Crystal & Case & Theory & Remark & ZPE-uncorrected reaction energy (electronic energies only) [eV] & Free energy of reaction, ΔG_r, at 200 °C and a partial pressure of 1 bar for each gas [eV] & Free energy of reaction, ΔG_r, at 300 °C and a partial pressure of 1 bar for each gas [eV] & Free energy of reaction, ΔG_r, at 400 °C and a partial pressure of 1 bar for each gas [eV] \\
\hline
reaction Ir(CH2CHCHCH2)Cp(g) + 10 H2O(g) → Ir(s) + CH2CHCHCH2(g) + 5 CO2(g) + 25/2 H2(g) & - & RPBE//rev-vdW-DF2 & this method missed its lab check, putting depositions too far uphill & 2.95 & -3.19 & -4.01 & -4.87 \\
reaction Ni(acac)2(g) + SiCl4(g) + 5 H2(g) → NiSi(s) + 2 CH2CHCHCCH2(g) + 4 HCl(g) + 4 H2O(g) & acac: acetylacetonate & optB88-vdW//rev-vdW-DF2 & this method missed its lab check, putting depositions too far uphill & 5.63 & 2.89 & 2.28 & 1.68 \\
reaction Ru(PhEt)(chd)(g) + 35/4 O2(g) → Ru(s) + C6H6(g) + 8 CO2(g) + 9/2 H2(g) + 3/2 H2O(g) & PhEt: ethylbenzene, chd: 1,3-cyclohexadiene & RPBE//rev-vdW-DF2 & this method missed its lab check, putting depositions too far uphill & -35.03 & -38.72 & -39.35 & -40.00 \\
reaction Rh(MeCp)(chd)(g) + 63/2 H2O2(g) → Rh(s) + 12 CO2(g) + 39 H2O(g) & chd: 1,3-cyclohexadiene & RPBE//rev-vdW-DF2 & this method missed its lab check, putting depositions too far uphill & -100.35 & -112.96 & -115.45 & -117.88 \\